First-principles data

rVV10 gives ordered W0.75Mo0.25STe (space group Cm) a lowest optical phonon at the zone centre (negative if imaginary) of 59.42 cm⁻¹.
PBEsol gives MgNiIn (space group Pnma) a lowest optical phonon at the zone centre (negative if imaginary) of 36.86 cm⁻¹.
r2SCAN gives RhNi4 (space group I4/mmm) (remark: doubtful) a lowest optical phonon at the zone centre (negative if imaginary) of 117.3 cm⁻¹.
MACE-MPA-0 (machine-learned potential) predicts that Fe2CoPdNi2 (space group C2/m) has a lowest optical phonon at the zone centre (negative if imaginary) of 110.8 cm⁻¹.
MACE-MPA-0 (machine-learned potential) gives CaIr2SiGe (space group P4/nmm) a lowest optical phonon at the zone centre (negative if imaginary) of 49.80 cm⁻¹.
PET-OMat-S (machine-learned potential) gives ScZr4In (space group Cmmm) a lowest optical phonon at the zone centre (negative if imaginary) of 101.4 cm⁻¹.
PET-MAD-S 1.6 (machine-learned potential) gives RbK2P (space group Fm-3m) a lowest optical phonon at the zone centre (negative if imaginary) of 74.91 cm⁻¹.
PET-OMat-S+D3(BJ) (machine-learned potential) gives ScSiTe3 (space group P-31m) a lowest optical phonon at the zone centre (negative if imaginary) of 55.56 cm⁻¹.
PBEsol gives Pb5SSe2Te2 (space group Immm) a lowest optical phonon at the zone centre (negative if imaginary) of -55.93 cm⁻¹.
PBEsol gives CaNbO4 (space group P-1) a lowest optical phonon at the zone centre (negative if imaginary) of 121.5 cm⁻¹, a mean electronic relative permittivity of 4.074 and a long-wavelength refractive index (mean over directions) of 2.018.
PBEsol predicts that RbIn4I5 (space group I4/m) has a lowest optical phonon at the zone centre (negative if imaginary) of 18.66 cm⁻¹.
PET-OMAD-S (machine-learned potential) gives Ta5WRu4 (space group P4/mmm) a lowest optical phonon at the zone centre (negative if imaginary) of 49.97 cm⁻¹.
PET-MAD-S 1.6 (machine-learned potential) gives Ba2GaSnAs (space group P21/m) a lowest optical phonon at the zone centre (negative if imaginary) of 44.12 cm⁻¹.
PET-OMAD-S (machine-learned potential) gives InGa2Al3P6 (space group C2) a lowest optical phonon at the zone centre (negative if imaginary) of 76.62 cm⁻¹.
PBEsol gives MoCoGe (space group Pnma) a lowest optical phonon at the zone centre (negative if imaginary) of 84.97 cm⁻¹.
SevenNet-l3i5 (machine-learned potential) gives Pd4Au7 (space group P-1) a lowest optical phonon at the zone centre (negative if imaginary) of 49.43 cm⁻¹.